DFT results

| Formula | Space group | System | Theory | Remark | Result |
|---|---|---|---|---|---|
| (100) AgCd2AlO4 surface | #121 | 12.6 Å thick | HSE12s | doubtful: this k-mesh is coarse for a metal | E_vac − E_CBM 6.0 eV |
| (010) Rb2Cu2ZrS4 surface | #12 | 7.6 Å thick | r²SCAN+rVV10 | - | theoretical lowest direct band-gap energy E_dir 1.738 eV |
| (101) FePt5 surface | #123 | 8.0 Å thick | MACE-MPA-0 (machine-learned potential) | - | surface energy σ 2.0 J/m² |
| Al8C3N4 | R-3m | As substituting for Al (next to 1 N), 1 in 24 | r2SCAN meta-GGA | - | a-axis lattice constant 3.227 Å; unit-cell parameter c 55.79 Å; mean distance between the dopant and the closest atom 1.888 Å; atomic volume change ΔΩ/Ω_0 1.391 % |
| Y4Mg6Si3Ge | P1 | - | r2SCAN meta-GGA | - | mean nearest-neighbour distance of Ge 2.472 Å |
| L10 NiFe | - | - | PBEsol+DMFT | - | largest paramagnetic-state d-shell local moment at long times 2.084 μB; largest instantaneous d-shell magnetic moment 2.502 μB |
| Ag3MnF7 | - | (010)-oriented film, about 11 Å thick, orientation given in the ordered crystal's axes, with copper in place of the outermost silver | vdW-DF2 | - | magnetic moment per atom 0.3 μ_B/atom |
| CaMg6ZnO8 | #123 | neutral V_Mg defect (site 3 of 3), 32 atoms per supercell | DD-RSH-CAM | doubtful | total magnetic moment per cell 2 μB |